Computed values

pristine (10-10) facet of β-phase Si3N4, C atom (in C2H5Zn; bonded to 2 H, C and Zn) of reacted ZnEt2 (split into C2H5Zn (on N) and C2H5 (on Si)), coverage 0.76 × 10¹⁴ cm⁻² by r2SCAN ΔSCF on r2SCAN+rVV10 geometries (remark: not checked against measurements; other products may be lower) => core-level binding-energy shift of C 1s with respect to C bonded to 2 H, C and Zn in ZnEt2 vapor -0.46 eV, ΔEi for C 1s relative to C bonded to 2 H, C and Zn in gaseous ZnEt2 0.57 eV, final-state (screening) part of the C 1s shift (relative to C bonded to 2 H, C and Zn in gaseous ZnEt2) -1.03 eV
a-Ta2O5 functionalized with OH at 4.7 groups/nm², C atom (in C4H10AlO; bonded to H, O and 2 C) of the adsorbed product of the step O-H* + AlMe2(OiPr) → O-AlMe(OiPr)* + CH4, coverage 0.79 × 10¹⁴ cm⁻² by PBEsol ΔSCF on r2SCAN+rVV10 geometries (remark: not checked against measurements; one small patch, and a learned potential made the glass; the surface is metastable, as it has a lower form; the product may have lower forms) => C 1s core-level shift with respect to C bound to H, O and 2 C in gas-phase dimethylaluminum isopropoxide -1.12 eV
bare (110)-oriented tantalum surface, C atom (in C4F2; bonded to C, and to 4 Ta of the surface) of reacted hexafluorobutadiene (split into 4 × F (on Ta) and C4F2 (on Ta)), coverage 0.81 × 10¹⁴ cm⁻² by PBEsol ΔSCF on r2SCAN+rVV10 geometries (remark: not checked against measurements; other products may be lower) => work-function-corrected C 1s BE shift (adsorbate-free surface Φ added) relative to C bonded to 2 F and C in gas-phase C4F6 -7.77 eV
bare Co(0001), C atom (bonded to 3 H and C) of intact adsorbed butanal, coverage 1.19 per nm² by PBEsol ΔSCF on r2SCAN+rVV10 geometries (remark: not checked against measurements; the hole is probably overscreened in this small cell; a charge-transfer final state, so the main line may lie higher) => core-level C 1s binding-energy shift (relative to C bonded to 3 H and C in gaseous butanal, after adding the adsorbate-free surface's work function) -0.35 eV